[LDA on r2SCAN+rVV10 geometries] slab model of the monoclinic ZrO2 (-111) surface (P21/c, free-standing, 6 cation layers), with 2 H2O taken up on each face, doped with 1 La for Zr and 1 interstitial H per 44 Å² cell, dopants in the middle layers (remark: not checked against measurements; sensitive to the arrangement of H): doping-induced change in vacuum-level offset (absolute value) = 0.33 eV
[r2SCAN on r2SCAN+rVV10 geometries] slab model of the monoclinic HfO2 (-111) surface (P21/c, free-standing, 6 cation layers), with 2 H2O taken up on each face, doped with 1 Al for Hf and 1 interstitial H per 44 Å² cell, dopants in the middle layers (remark: not checked against measurements; sensitive to the arrangement of H): doping-induced change in vacuum-level offset (absolute value) = 0.23 eV